Computed values

Within r2SCAN, LiAg<sub>3</sub>O<sub>4</sub> in P-43n is found to have a thermal-conductivity-weighted median phonon mean free path at 300 K from r2SCAN BTE calculations of 21.4 nm and a four-phonon contribution to the total scattering rate of heat-carrying phonons at 300 K (BTE, r2SCAN) of 6.4 %.

Within r2SCAN, CdFeO<sub>4</sub> in P2/c is found to have a thermal-conductivity-weighted median phonon mean free path at 300 K from r2SCAN BTE calculations of 7.4 nm and a four-phonon contribution to the total scattering rate of heat-carrying phonons at 300 K (BTE, r2SCAN) of 7.0 %.

Within r²SCAN+rVV10, TlEr<sub>3</sub>Te<sub>2</sub> in Immm is found to have a thermal-conductivity-weighted median phonon mean free path at 300 K from r2SCAN BTE calculations of 37.3 nm and a four-phonon contribution to the total scattering rate of heat-carrying phonons at 300 K (BTE, r2SCAN) of 11.5 %.

Within r2SCAN, Sc<sub>3</sub>GeN<sub>2</sub> in P6<sub>3</sub>/mmc is found to have a thermal-conductivity-weighted median phonon mean free path at 300 K from r2SCAN BTE calculations of 48.5 nm and a four-phonon contribution to the total scattering rate of heat-carrying phonons at 300 K (BTE, r2SCAN) of 9.2 %.

In2TiO5 in Pnma was studied in r2SCAN, where its thermal-conductivity-weighted median phonon mean free path at 300 K from r2SCAN BTE calculations equals 50.4 nm, its average LTC at 300 K excluding isotope scattering, from r2SCAN Boltzmann transport calculations equals 5.26 W m⁻¹ K⁻¹ and its four-phonon contribution to the total scattering rate of heat-carrying phonons at 300 K (BTE, r2SCAN) equals 5.4 %.

Y<sub>3</sub>RuO<sub>6</sub> in R-3 was studied in r2SCAN, where its thermal-conductivity-weighted median phonon mean free path at 300 K from r2SCAN BTE calculations equals 71.1 nm and its four-phonon contribution to the total scattering rate of heat-carrying phonons at 300 K (BTE, r2SCAN) equals 3.7 %.

Within r²SCAN+rVV10, Sn<sub>2</sub>Te<sub>3</sub> in R-3m is found to have a thermal-conductivity-weighted median phonon mean free path at 300 K from r2SCAN BTE calculations of 13.9 nm and a four-phonon contribution to the total scattering rate of heat-carrying phonons at 300 K (BTE, r2SCAN) of 8.2 %.

Th<sub>6</sub>PdC<sub>4</sub> in Cmcm was studied in r2SCAN, where its thermal-conductivity-weighted median phonon mean free path at 300 K from r2SCAN BTE calculations equals 21.3 nm and its four-phonon contribution to the total scattering rate of heat-carrying phonons at 300 K (BTE, r2SCAN) equals 8.0 %.